DFT (r2SCAN) run on Gd4Ru6O19 (I23) finished: net magnetization = 1.24 μB per atom